{"formula": "B₂NAs", "sg": "#115", "case": "under 2.5 GPa", "xc": "QSGW", "computed smallest direct gap [eV]": 1.004}
{"formula": "Pb₂GaNbO₆", "sg": "#123", "xc": "r²SCAN", "volume [Å³ per atom]": 12.6}
{"formula": "In₂Al₂NP₃", "sg": "#25", "case": "-3% [010] uniaxial strain", "xc": "r²SCAN", "remark": "without LO-TO splitting", "highest zone-center phonon frequency [cm⁻¹]": 660}
{"formula": "RuSn", "sg": "#221", "case": "fixed RuAl cell", "xc": "r²SCAN", "mean distance to the nearest neighbour [Å]": 2.583, "mean distance from the Sn site to its 8 nearest neighbours [Å]": 2.583}